Formula & Space group & System & Theory & Remark & E$_{surf}$ [J/m2] \\
\hline
ScPtNiGa & P63mc & (10-10) surface, 3.6 Å film & HSE06 hybrid DFT & doubtful: it includes the strain energy of another functional's geometry & 2.05 \\
MgLaPdSi$_{2}$(100) & I-4m2, no. 119 & film thickness 6.3 Å & r2SCAN meta-GGA & - & 1.49 \\
RbO3 & P21/c & (001) surface, 11.2 Å film & GGA-PBEsol & - & 0.07 \\
Zr$_{3}$FeCu(110) & C2/m, no. 12 & film thickness 9.1 Å & DFT-LDA & doubtful: it includes the strain energy of another functional's geometry & 2.15 \\